First-principles data

When ordered TiSi0.5Ge0.5 in #12 is calculated with r2SCAN, the energy of formation is -0.51 eV per atom.
We ran PBEsol on NiAgSn2Al2 in #187 (remark: doubtful: it includes the strain energy of another functional's geometry) and found that its energy of formation is 0.06 eV per atom.
We ran GFN1-xTB (tight binding) on InGaPAs in #160 (+1% biaxial strain in the (0001) plane, other dimensions held) and found that its energy relative to the unstrained cell is 2.119 meV/atom and its mean in-plane stress, positive in tension is 1.367 GPa.
When InB3O6 in #5 is calculated with MACE-MPA-0 (machine-learned potential), the energy of formation is -2.36 eV per atom.
When InAuPdSn in #216 is calculated with RPBE (remark: doubtful: it includes the strain energy of another functional's geometry), the energy of formation is -0.03 eV per atom.
When ordered Sn0.25Ge0.375Si0.375 in #156 is calculated with LDA, the energy of formation is 0.11 eV per atom.
We ran PBE on CuCdZnO3 in #44 and found that its largest spin moment on one atom is 0.588 μB.
We ran r2SCAN on A-site-ordered perovskite BaLaCo2O6 in #123 and found that its density of states within about 0.2 eV of the Fermi level is 0.498 states/eV per atom, its spin polarisation near the Fermi level is -56.24 % and its largest spin moment on one atom is 2.000 μB.
When Sr2HfNbO6 in I4/m (-2.25% biaxial strain in the (100) plane, other dimensions held) is calculated with PBE, the density of states within about 0.2 eV of the Fermi level is 0.234 states/eV per atom.
When gallium(III) antimonide is calculated with MACE-MPA-0+D3(BJ) (machine-learned potential), the volume is 28.7 Å³ per atom.
When RbKMnAs2 in #63 is calculated with PBE, the volume is 30.7 Å³ per atom.
We ran CHGNet 0.3.0 (machine-learned potential) on ordered GaTe0.5S0.5 in #166 and found that its volume is 22.6 Å³ per atom.
We ran CHGNet 0.3.0 (machine-learned potential) on Al3As2PO12 in C2 (-0.8% uniaxial strain along [001]) and found that its energy relative to the unstrained cell is 0.135 meV/atom and its uniaxial stress, positive in tension is -0.368 GPa.
When Li7TaO6 in R3 (+4.5% uniaxial strain along [0001]) is calculated with r2SCAN, the mean electron mass is 2.34 electron masses.
We ran PET-OMAD-S (machine-learned potential) on ZrNb2MoN4 in #164 (+2% biaxial strain in the (11-20) plane) and found that its volume is 11.1 Å³ per atom.
When Sr3Ni2O5 in #71 (-1.2% biaxial strain in the (100) plane) is calculated with PBE, the largest spin moment on one atom is 0.211 μB, the energy relative to the unstrained cell is 3.476 meV/atom and the mean in-plane stress, positive in tension is -3.233 GPa.
When Li2NbBiO6 in R3 is calculated with SevenNet-0 (machine-learned potential), the energy of formation is -1.83 eV per atom.
We ran PBE on α-trisilicon tetranitride in #159 (+3% shear strain between [1-100] and [0001]) (remark: doubtful) and found that its hole mass (harmonic mean over directions) is 1.418 m_e.
We ran HSE06@PBE on Na4H3F in #221 (+1% uniaxial strain along [110], other dimensions held) and found that its calculated band gap is 4.92 eV.
When ordered HgCl0.5I0.5 in #107 (+1% uniaxial strain along [110]) is calculated with SevenNet-0+D3(BJ) (machine-learned potential) (remark: without LO-TO splitting), the top optical phonon is 232 cm⁻¹.
When Fe3PdNi2 in #12 (+2% biaxial strain in the (001) plane) is calculated with PBEsol, the lattice constant a is 10.93 Å, the lattice constant b is 2.638 Å, the lattice constant c is 5.124 Å, the density is 9.089 g/cm³, the mean distance to the nearest neighbour is 2.476 Å and the shortest distance from Pd to its first shell of neighbours is 2.562 Å.
When SnSi5Ge5C in Pm (-1% uniaxial strain along [100]) is calculated with r2SCAN, the volume is 20.2 Å³ per atom.
When PdSnSe in #198 is calculated with MACE-MPA-0 (machine-learned potential), the shear modulus (Hill average) is 25.41 GPa, the Young's modulus (Hill average) is 68.00 GPa, the elastic constant C11 is 105.7 GPa, the elastic constant C12 is 52.01 GPa, the elastic constant C44 is 24.49 GPa and the Poisson's ratio (Hill average) is 0.338.
We ran r2SCAN on a sheet of GeBi2Te4 (+2% uniaxial strain along a shortest lattice vector, other dimensions held) and found that its mean distance to the nearest neighbour is 3.021 Å, its height between the outermost atoms is 11.23 Å, its shortest distance from Ge to its first shell of neighbours is 2.834 Å and its longest distance from Ge to its first shell of neighbours is 2.863 Å.